We ran HSE06 on Si3GeSn2 (P3m1, No. 156) and found that its computed band gap is 0.48 eV.
We ran MACE-MPA-0 (machine-learned potential) on NbAu5 (Cmmm, No. 65) (remark: doubtful: it relaxed to a cell whose proportions differ from the given one's by over 8%) and found that its lowest optical phonon frequency at Γ (imaginary shown as negative) is 52.63 cm^-1.
We ran PET-OMAD-S (machine-learned potential) on Zr4V3CrGe4 (C2/m) and found that its cell volume per atom is 16.3 Å3/atom.
When Ba3Al2MoO9 (P-3m1, No. 164) is calculated with PBEsol, the static dielectric constant is 34.1.